DFT results

With r2SCAN+rVV10//rev-vdW-DF2, we obtain for the loss of one H atom from adsorbed BH3 to the Mo(110) surface, leaving BH2* and H*, at an oxygen precoverage of 10.7 atoms per nm² (in-plane cell area 1.12 nm²) (remark: the same calculation in rev-vdW-DF2 missed its lab check on clean surfaces' barriers; the layer has a lower arrangement that the search missed; the barrier may be far too high, as the path may not begin at the reactant's lowest pose; the layer rearranges into a higher form than its reference, and a lower one may exist; the barrier may be too low, as DFT didn't follow the whole path) an activation barrier from the adsorbed reactant of 0.80 eV and an energy of the transition state less that on the clean surface, both relative to the gas of 1.36 eV.

Calculations on the gas-phase dissociative ionization e⁻ + SiMe2(NC4H8) → SiMe2⁺ + NC4H8 + 2 e⁻ (ligand: pyrrolidino) with B2GP-PLYP-D3(BJ)//ωB97X-D3(BJ) (remark: not checked against measurements) yield a thermochemical threshold energy at 0 K of 10.59 eV.

With r2SCAN meta-GGA, we obtain for a H–N defect pair (H_i–N_i) in w-AlN (charge 0, C1 symmetry, local vibrational mode: the 3rd highest of 4, mainly a stretch of N-N) an isotope shift of the harmonic wavenumber (¹⁵N in place of ¹⁴N at the defect's N) of -22.6 cm-1 and an isotope shift of the harmonic wavenumber (¹⁵N in place of ¹⁴N at an N 1.46 Å from the defect's N) of -12.2 cm-1.

With r2SCAN with a full core hole, we obtain for an O atom (neighbours Ga at 1.88 Å (which has 5 O), In at 2.14 Å (6 O), In at 2.35 Å (6 O), In at 2.50 Å (6 O)) in amorphous In-Ga oxide (In:Ga = 1:1) (defect-free, quenched sample 2, rearranged to a lower form, 1 eV broadening, energy scale calibrated to ZnO's measured peak) (remark: not checked against measurements; a learned potential made the glass) a peak cross-section of the O K-edge absorption (1st of 2 peaks) of 1.32 Mb and a peak cross-section of the O K-edge absorption (2nd of 2 peaks) of 0.88 Mb.